Computed values

Re at the Σ9 symmetric tilt boundary with GB plane (221) and tilt axis [1-10] in bcc Mo (one Mo atom replaced by solute per 0.89 nm² of GB, 0.8 Å from the boundary plane) was studied in DFT (r2SCAN) (remark: this method missed its lab check), where its segregation energy from a substitutional site in bulk Mo (negative if bound) equals -0.45 eV.